{"formula": "reduced-density amorphous InGaZnO4 (ρ = 5.24 g cm⁻³)", "case": "O atom (bonded to 2 Ga and 1 Zn; 2.97 Å from the defect) at an O vacancy (charge +2; the missing O was bonded to 2 Ga and 1 Zn; nearest metals Zn at 2.8 Å, Ga at 3.0 Å, Ga at 3.1 Å, Ga at 3.1 Å and Zn at 3.1 Å)", "xc": "r2SCAN meta-GGA", "remark": "such values missed their lab check; a learned potential made the glass; includes a lasting rearrangement of the glass", "electric quadrupole coupling constant C_Q of the O-17 nucleus [MHz]": 4.45, "asymmetry parameter η of the electric field gradient tensor": 0.85}